Computed values

Compound & Case & Functional & Remark & Result \\
\hline
reaction Rh(EtCp)(cod)* → Rh(cod)* + (EtCp)* on Rh(111) precovered with 5.7 CO per nm² & 1.57 nm² cell, cod: 1,5-cyclooctadiene & harmonic transition-state theory on r²SCAN+rVV10//rev-vdW-DF2 & the same calculation in rev-vdW-DF2 missed its lab check on clean surfaces' barriers; any barrier to entering the layer is left out; the saddle is mainly another motion than the bond's breaking; the slab's lower magnetic state isn't used; may be too fast, as any rise to the separated fragments isn't counted & log10 γ (reaction probability per gas-phase collision with the surface, no blocking by the layer, 300 °C) 0.0 \\
Co(CO)$_3$(NO)* dissociation to Co(CO)$_2$(NO)* and CO* on Co–Si-terminated CoSi(100) with an adlayer of 20.5 Co atoms nm⁻² & in-plane cell area 1.17 nm² & harmonic transition-state theory on r²SCAN+rVV10//rev-vdW-DF2 & the same calculation in rev-vdW-DF2 missed its lab check on clean surfaces' barriers; the energy of spin polarization is rev-vdW-DF2's; the slab's lower magnetic state isn't used; may be too fast, as any rise to the separated fragments isn't counted & log10 of the probability of reaction per surface impingement from the gas at 300 °C 0.0 \\
the reaction BH3* → BH2* + H* on Ir(211) precovered with 14.6 F per nm² & 1.09 nm² cell & harmonic transition-state theory on RPBE//rev-vdW-DF2 & the layer has a lower arrangement that the search missed; the barrier may be far too high, as the path may not begin at the reactant's lowest pose; the saddle has no imaginary mode on a rigid slab; the layer rearranges into a higher form than its reference, and a lower one may exist; any barrier to entering the layer is left out; the saddle is mainly another motion than the bond's breaking & log10 γ (reaction probability per gas-phase collision with the surface, no blocking by the layer, 300 °C) -0.7 \\
the reaction Cu(hfac)(cod)* → Cu(cyclo[CCH2CH2CHCHCH2CH2CH])(hfac)* + H* on Al-terminated θ-CuAl2(001) precovered with 1.6 hfac per nm² & 1.83 nm² cell, cod: 1,5-cyclooctadiene, hfac: hexafluoroacetylacetonate & harmonic transition-state theory on optB88-vdW//rev-vdW-DF2 & the same calculation in rev-vdW-DF2 missed its lab check on clean surfaces' barriers; the barrier may be far too high, as the path may not begin at the reactant's lowest pose; the surface itself rearranges; the layer rearranges into a higher form than its reference, and a lower one may exist; may be too fast, as any rise to the separated fragments isn't counted & log10 γ (reaction probability per gas-phase collision with the surface, no blocking by the layer, 300 °C) 0.0 \\
the reaction SiCl4* → SiCl3* + Cl* on Si-terminated Mo3Si(110) precovered with 3.0 CO per nm² & 1.35 nm² cell & harmonic transition-state theory on rev-vdW-DF2 & this method missed its lab check on clean surfaces' barriers; any barrier to entering the layer is left out; DFT didn't follow the whole path; may be too fast, as any rise to the separated fragments isn't counted & log10 γ (reaction probability per gas-phase collision with the surface, no blocking by the layer, 300 °C) -2.8 \\
reaction Ti(CH3)2Cp2* → Ti(CH2)(CH3)Cp2* + H* on Si-terminated C54-TiSi2(111) precovered with 13.2 H per nm² & in-plane cell area 1.82 nm² & harmonic transition-state theory on r²SCAN+rVV10//rev-vdW-DF2 & the same calculation in rev-vdW-DF2 missed its lab check on clean surfaces' barriers; the layer has a lower arrangement that the search missed; the barrier may be too high, as the path starts above the reactants' lowest state; the surface itself rearranges; counts from the reactant's rearranged layer; the top may be too high, as its layer is in a higher form than the reactant's; the search may have missed a lower arrangement of the layer; may include a further rebuilding of the surface; only an estimate, as no saddle converged; may be too fast, as any rise to the separated fragments isn't counted & log10 γ (reaction probability per gas-phase collision with the surface, no blocking by the layer, 300 °C) -17.0 \\
surface reaction Al(CH$_3$)$_3$(a) → Al(CH$_3$)$_2$(a) + CH$_3$(a) on Al-terminated RuAl(100) with F preadsorbed at 13.0 atoms nm⁻² & in-plane cell area 1.07 nm² & harmonic transition-state theory on rev-vdW-DF2 & this method missed its lab check on clean surfaces' barriers; the surface itself rearranges; the layer rearranges into a higher form than its reference, and a lower one may exist; any barrier to entering the layer is left out; an earlier saddle may be higher & log10 γ (reaction probability per gas-phase collision with the surface, no blocking by the layer, 300 °C) 0.0 \\
the reaction Ru(acac)3* → Ru(acac)2* + acac* on Ru(0001) precovered with 5.7 NH per nm² & 1.59 nm² cell, acac: acetylacetonate & harmonic transition-state theory on r²SCAN+rVV10//rev-vdW-DF2 & the same calculation in rev-vdW-DF2 missed its lab check on clean surfaces' barriers; the barrier may be far too high, as the path may not begin at the reactant's lowest pose; any barrier to entering the layer is left out; DFT didn't follow the whole path; may be too fast, as any rise to the separated fragments isn't counted & log10 γ (reaction probability per gas-phase collision with the surface, no blocking by the layer, 300 °C) 0.0 \\
the reaction MoF5* → MoF4* + F* on Mo(110) precovered with 10.7 F per nm² & 1.12 nm² cell & harmonic transition-state theory on rev-vdW-DF2 & this method missed its lab check on clean surfaces' barriers; the layer has a lower arrangement that the search missed; the layer rearranges into a higher form than its reference, and a lower one may exist; may be too fast, as any rise to the separated fragments isn't counted & log10 γ (reaction probability per gas-phase collision with the surface, no blocking by the layer, 300 °C) 0.0 \\
the reaction AlH(CH3)2* → AlH(CH3)* + CH3* on Al-terminated Al3Ti(110) precovered with 3.6 N(CH3)2 per nm² & 1.4 nm² cell & harmonic transition-state theory on r²SCAN+rVV10//rev-vdW-DF2 & the same calculation in rev-vdW-DF2 missed its lab check on clean surfaces' barriers; the saddle has no imaginary mode on a rigid slab; the layer rearranges into a higher form than its reference, and a lower one may exist; any barrier to entering the layer is left out & log10 γ (reaction probability per gas-phase collision with the surface, no blocking by the layer, 300 °C) 0.0 \\
SiCl$_4$* scission to SiCl$_3$* + Cl* on Si-terminated IrSi (011) (axis convention b < a < c) precovered by 19.1 Ir nm⁻² & in-plane cell area 1.57 nm² & harmonic transition-state theory on optB88-vdW//rev-vdW-DF2 & the same calculation in rev-vdW-DF2 missed its lab check on clean surfaces' barriers; may be too fast, as any rise to the separated fragments isn't counted & log10 of the probability of reaction per surface impingement from the gas at 300 °C -0.5 \\
reaction HF* → F* + H* on Ru/Si-terminated CsCl-type RuSi(110) precovered with 14.4 F per nm² & in-plane cell area 0.97 nm² & harmonic transition-state theory on optB88-vdW//rev-vdW-DF2 & the same calculation in rev-vdW-DF2 missed its lab check on clean surfaces' barriers; the layer has a lower arrangement that the search missed; the surface itself rearranges; counts from the reactant's rearranged layer; the search may have missed a lower arrangement of the layer; may include a further rebuilding of the surface; the layer is metastable & log10 γ (reaction probability per gas-phase collision with the surface, no blocking by the layer, 300 °C) -12.9 \\
H elimination from adsorbed SiH$_2$Cl$_2$ to adsorbed SiHCl$_2$ on Si-terminated RhSi(011) (MnP-type, lattice axes b < a < c) carrying 10.1 F/nm² & in-plane cell area 1.58 nm² & harmonic transition-state theory on r²SCAN+rVV10//rev-vdW-DF2 & the same calculation in rev-vdW-DF2 missed its lab check on clean surfaces' barriers; the layer has a lower arrangement that the search missed; the surface itself rearranges; counts from the reactant's rearranged layer; may include a further rebuilding of the surface; any barrier to entering the layer is left out & log10 γ (reaction probability per gas-phase collision with the surface, no blocking by the layer, 300 °C) -0.6 \\
elementary step WO$_2$Cl$_2$* → WO$_2$Cl* + Cl* on the Si termination of tetragonal WSi$_2$(112) at 12.1 nm⁻² O precoverage & in-plane cell area 1.24 nm² & harmonic transition-state theory on optB88-vdW//rev-vdW-DF2 & the same calculation in rev-vdW-DF2 missed its lab check on clean surfaces' barriers; the saddle has no imaginary mode on a rigid slab; the surface itself rearranges; the layer rearranges into a higher form than its reference, and a lower one may exist; may include a further rebuilding of the surface; may be too fast, as any rise to the separated fragments isn't counted & log10 γ (reaction probability per gas-phase collision with the surface, no blocking by the layer, 300 °C) -6.5 \\
reaction AlH3(N(CH3)3)* → AlH3* + N(CH3)3* on Al-terminated Al3Ta(110) precovered with 15.1 F per nm² & in-plane cell area 1.4 nm² & harmonic transition-state theory on r²SCAN+rVV10//rev-vdW-DF2 & the same calculation in rev-vdW-DF2 missed its lab check on clean surfaces' barriers; the layer has a lower arrangement that the search missed; the surface itself rearranges; counts from the reactant's rearranged layer; the top may be too high, as its layer is in a higher form than the reactant's; the search may have missed a lower arrangement of the layer; may include a further rebuilding of the surface; any barrier to entering the layer is left out; only an estimate, as no saddle converged; may be too fast, as any rise to the separated fragments isn't counted & log10 γ (reaction probability per gas-phase collision with the surface, no blocking by the layer, 300 °C) 0.0 \\
AlH(CH$_3$)$_2$* → AlH(CH$_3$)* + CH$_3$* over NiAl(110) terminated by Al and Ni, cyclopentadienyl precoverage 2.4 nm⁻² & in-plane cell area 1.64 nm² & harmonic transition-state theory on r²SCAN+rVV10//rev-vdW-DF2 & the same calculation in rev-vdW-DF2 missed its lab check on clean surfaces' barriers; the search may have missed a lower arrangement of the layer; any barrier to entering the layer is left out & log10 γ (reaction probability per gas-phase collision with the surface, no blocking by the layer, 300 °C) 0.0 \\
Si$_3$H$_8$* → SiH$_3$SiH$_2$SiH$_2$* + H* on Si-terminated CoSi$_2$(111) with 4.0 Cp nm⁻² preadsorbed & in-plane cell area 1.49 nm² & harmonic transition-state theory on RPBE//rev-vdW-DF2 & the layer has a lower arrangement that the search missed & log10 γ (reaction probability per gas-phase collision with the surface, no blocking by the layer, 300 °C) -24.5 \\
the reaction Al(C2H5)3* → Al(C2H5)2* + C2H5* on Al/Co-terminated CoAl(110) precovered with 14.3 Al per nm² & 0.91 nm² cell & harmonic transition-state theory on rev-vdW-DF2 & this method missed its lab check on clean surfaces' barriers; the saddle has no imaginary mode on a rigid slab; may be too fast, as any rise to the separated fragments isn't counted & log10 of the probability of reaction per surface impingement from the gas at 300 °C 0.0 \\
the reaction NiCp2* → Ni(Cp)* + (Cp)* on Ni/Si-terminated NiSi(111) precovered with 7.8 Ni per nm² & 1.54 nm² cell & harmonic transition-state theory on optB88-vdW//rev-vdW-DF2 & the same calculation in rev-vdW-DF2 missed its lab check on clean surfaces' barriers; may be too fast, as any rise to the separated fragments isn't counted & log10 of the probability of reaction per surface impingement from the gas at 300 °C 0.0 \\
surface reaction SiHCl$_3$* → SiHCl$_2$* + Cl* on silicon-terminated TaSi$_2$(10$\bar{1}$2) precovered with 7.9 CH$_3$O/nm² & in-plane cell area 1.53 nm² & harmonic transition-state theory on rev-vdW-DF2 & this method missed its lab check on clean surfaces' barriers; the layer has a lower arrangement that the search missed; the surface itself rearranges; counts from the reactant's rearranged layer; the top may be too high, as its layer is in a higher form than the reactant's; the search may have missed a lower arrangement of the layer; may include a further rebuilding of the surface; the barrier may be too low, as DFT didn't follow the whole path & log10 γ (reaction probability per gas-phase collision with the surface, no blocking by the layer, 300 °C) -6.3 \\
reaction ScCp2Cl* → Sc(cyclo[CCHCHCHCH])CpCl* + H* on Al/Sc-terminated Al3Sc(111) precovered with 10.3 Sc per nm² & in-plane cell area 2.03 nm² & harmonic transition-state theory on rev-vdW-DF2 & this method missed its lab check on clean surfaces' barriers; the surface itself rearranges; may be too fast, as any rise to the separated fragments isn't counted & log10 of the probability of reaction per surface impingement from the gas at 300 °C 0.0 \\